Computed values

Hf6FeTe2 (space group P-62m) was studied in r2SCAN, where its unsigned on-site spin magnetic moment (Fe, w/ SOC) equals 1.25 Bohr magnetons and its total spin moment (SOC included) equals 0.73 μB per formula unit.
Within r2SCAN, YNiSiC (space group No. 129) is found to have an ε″ (interband, 3 eV) of 8.2 and an ε″ (interband, 5 eV) of 6.7.
Within r2SCAN+rVV10, C16H6S6 (space group P21/c) is found to have a nearest-neighbour C–H distance of 1.08 Å, a d_NN(C–C) of 1.37 Å and a nearest-neighbour C–S distance of 1.72 Å.
Within r2SCAN+rVV10, HgSiSe3 (space group P-1) is found to have an electron density-of-states effective mass of 2.7 m_e, a conduction band effective density of states N_c at 300 K of 1.1e+20 per cm³, an energy separation to the next conduction band of 0.36 eV, a hole effective mass m_h* of 1.1 m_e, a valence band DOS mass of 2.8 m_e and an effective density of states in the valence band at 300 K of 1.2e+20 per cm³.
C₁₁H₁₂F₂O₄ (space group No. 5) was studied in r2SCAN+rVV10, where its electron density-of-states effective mass equals 3.8 m_e, its conduction band effective density of states N_c at 300 K equals 1.8e+20 per cm³, its energy separation to the next conduction band equals 0.17 eV, its hole effective mass m_h* equals 4.3 m_e, its valence band DOS mass equals 6.7 m_e and its effective density of states in the valence band at 300 K equals 4.4e+20 per cm³.
Ca₁₀Bi₃Sb₃ (space group No. 189) was studied in r2SCAN+rVV10, where its formation energy equals -1.1 eV per atom.
Bi₄SeS₂ (space group No. 166) was studied in r2SCAN+rVV10, where its ρλ product along the least favorable axis equals 314 ×10⁻¹⁶ Ω m².
CsZnCrTe₃ (space group No. 11) was studied in r2SCAN+rVV10, where its magnitude of e²qQ/h at the Zn site equals 7.23 MHz, its highest nuclear quadrupole resonance frequency of zinc equals 2.17 MHz, its principal component of the electric field gradient at the chromium site equals 1.30 ×10²¹ V/m², its Cr-site field-gradient asymmetry parameter equals 0.47, its magnitude of e²qQ/h at the Cr site equals 4.72 MHz and its highest nuclear quadrupole resonance frequency of chromium equals 2.45 MHz.